With PBEsol on HSE06 geometries, we obtain for the complex formed by Zr replacing Al and the N vacancy in wurtzite aluminium nitride (charge -1, spin 1/2, about Cs symmetry, nucleus: Al with 3 N at 1.92 to 1.95 Å, 2.85 Å from the atom with the most spin, mean of 2 alike) (remark: the isotropic part lacks core polarization) a ²⁷Al isotropic hyperfine coupling constant of 187 MHz and a ²⁷Al anisotropic hyperfine constant b (A∥ = a + 2b) of 12.5 MHz.

With DD-PBE0 on HSE06 geometries, we obtain for the complex formed by Ca replacing Al and N replacing O in sapphire (aluminium oxide) (charge -1, spin 1/2, about C1 symmetry, nucleus: Al with 1 N at 1.86 Å and 5 O at 1.87 to 2.01 Å, 1.86 Å from the atom with the most spin) (remark: the isotropic part lacks core polarization) a ²⁷Al isotropic hyperfine coupling constant of -35.3 MHz and a ²⁷Al anisotropic hyperfine constant b (A∥ = a + 2b) of 0.75 MHz.